DFT results

an extra Mo atom in amorphous Ru46W28N26 (relaxed from the largest voids, mean over sites) was studied in DFT (r2SCAN) (remark: this method missed its lab check; a learned potential made the glass; other atoms move most in some hops; some hops don't start from their lowest state; an estimate, as the glass settled further at some sites; single hops understate the barrier to diffusion), where its solution energy at the easiest hop's saddle (against bulk Mo) equals 1.52 eV. an extra Mo atom in amorphous Ta50Si20N30 (relaxed from the largest voids, mean over sites) was studied in RPBE on r²SCAN geometries (remark: the same calculation in r2SCAN missed its lab check; a learned potential made the glass; the glass settled further at some sites; a lower path may be missing; an estimate, as the glass settled further at some sites; single hops understate the barrier to diffusion), where its solution energy at the easiest hop's saddle (against bulk Mo) equals 2.14 eV.